crystal  system  functional  remark  result
cassiterite (tin dioxide)  tin-site silver, charge -1, spin 1, about D2h symmetry, nucleus: Sn with 6 O at 2.02 to 2.08 Å, 3.19 Å from the atom with the most spin, mean of 2 alike  DFT-HSE06  the isotropic part lacks core polarization  Fermi contact term of the ¹¹⁹Sn hyperfine interaction 104 MHz; ¹¹⁹Sn dipolar hyperfine coupling T (A∥ = a_iso + 2T) -2.05 MHz
amorphous InGaZnO4 (cooled at 3 K/ps)  Zn atom (bonded to 5 O; 3.29 Å from the defect) at an O vacancy with one H 2.4 Å away (charge -1; as H on metal; the missing O was bonded to 2 Ga and 1 Zn; the metals nearest to the vacant site are Zn at 1.4 Å, Ga at 1.4 Å, Ga at 2.0 Å, Zn at 3.4 Å and Zn at 3.7 Å)  LAK on r2SCAN geometries  such values missed their lab check; a learned potential made the glass; it may ionize in a larger cell; metals trap two of the electrons, and in HSE06 such forms are almost never as stable as charge +1  ⁶⁷Zn C_Q -33.1 MHz
gaseous W(NO)  name: nitrosyltungsten  binary-encounter-Bethe (BEB) theory on G0W0 levels//ωB97X-D3(BJ)  not checked against measurements; a ground state's spin is unsure; spin-contaminated  Maxwell-averaged electron ionisation rate coefficient ⟨σv⟩ at Te = 2 eV 1.1e-15 m³/s; Maxwell-averaged electron ionisation rate coefficient ⟨σv⟩ at Te = 3 eV 5.8e-15 m³/s; Maxwell-averaged electron ionisation rate coefficient ⟨σv⟩ at Te = 5 eV 2.6e-14 m³/s; Maxwell-averaged electron ionisation rate coefficient ⟨σv⟩ at Te = 10 eV 9.9e-14 m³/s
substitutional Ag on the Ru site in amorphous Ru50Ti50  arithmetic mean over sites  DFT-r2SCAN  a learned potential made the glass  QB(Ag) -0.83 e; V_Bader(Ag) 19.0 Å3; on-site magnetic moment of Ag 0 Bohr magnetons; first-neighbour distance of the Ag atom 2.63 Å
aluminum nitride  complex of aluminum-site scandium and a nitrogen vacancy defect, charge +2, spin 1/2, about Cs symmetry, nucleus: Al with 4 N at 1.88 to 1.93 Å, 5.36 Å from the atom with the most spin, mean of 2 alike  DFT-HSE06  rough, as it's sensitive to the k-mesh; the isotropic part lacks core polarization  smallest-magnitude principal value of the ²⁷Al hyperfine tensor 11.4 MHz; ²⁷Al principal hyperfine constant Aii (middle in magnitude) 11.6 MHz; largest-magnitude principal component of A(²⁷Al) 13.6 MHz
aniline adsorbed on Si(100)-(2×1), with one Br on each dimer atom  non-dissociative adsorption, θ = 0.85 nm⁻²  RPBE-D3//r2SCAN+rVV10  not checked against measurements  binding energy to the surface (negative if bound) -0.45 eV
HCl adsorbed on a silicon-terminated Mo3Si(110) slab precovered with 8.9 carbon atoms per nm²  surface cell area 1.35 nm²  r2SCAN+rVV10//rev-vdW-DF2  the same calculation in rev-vdW-DF2 missed its lab check on clean surfaces; the surface itself rearranges; may include a further rebuilding of the surface  ΔE_ads (negative for stable adsorption) -0.33 eV; change in adsorption energy relative to the clean surface (positive = weaker binding) -0.01 eV
S diffusion along the coincidence interface of Ir(111) with bcc Ta(110)  commensurate 6:5 supercell, rotated 19.5°, with Ta strained 0.8%/-1.3%  RPBE  the same calculation in r2SCAN missed its lab check; an idealized interface  relative energy of substitutional S, referenced to the most stable S state there 0.16 eV
indium phosphide  indium-site tantalum, ground-state configuration in each charge state  DFT-HSE06  -  isotropic elastic dipole in charge state 0 (positive for lattice expansion) -1.9 eV
amorphous indium gallium zinc oxide with an atomic ratio of In:Ga:Zn = 5:1:3  Zn atom (bonded to 4 O; 2.45 Å from the defect) at interstitial H (charge +1; as a hydroxyl; nearest metals Zn at 2.4 Å, Zn at 2.5 Å, Zn at 2.5 Å, In at 2.6 Å and In at 2.7 Å)  DFT-r2SCAN  not checked against measurements; a learned potential made the glass; the structure isn't a minimum in HSE06; includes a lasting rearrangement of the glass; without the cell's charged background, about 0.2 eV higher per unit of positive charge; with the core hole its sign may differ  Zn 1s BE shift (initial state only) vs. mean Zn BE of the defect-free film 0.10 eV; initial-state zinc 1s core-electron binding energy minus that of the same atom without the defect 0.20 eV
gallium nitride  complex of gallium-site calcium and gallium-site silicon, charge 0, C1 symmetry, local vibrational mode: the 8th highest of 9, in a phonon gap  DFT-r2SCAN  -  proportion of the vibrational mode's kinetic energy localised on the silicon of the defect 0.41; mode kinetic energy fraction on N at 1.79 Å from the defect's Si 0.13; mode kinetic energy fraction on N at 1.78 Å from the defect's Si 0.11; mode kinetic energy fraction on N at 1.80 Å from the defect's Si 0.04; fraction of the mode's kinetic energy on a nearby Ca atom 0.03; angle between the c axis and the displacement of the defect Si atom 85 °
amorphous In-Zn-O with In:Zn = 1:1  Zn atom (bonded to 4 O at 1.90 to 2.06 Å) (the highest in coupling of 3 such), undefected host, quenched structure no. 6  DFT-r2SCAN  such values missed their lab check; a learned potential made the glass  ⁶⁷Zn C_Q 30.4 MHz; asymmetry parameter η of the electric field gradient tensor 0.55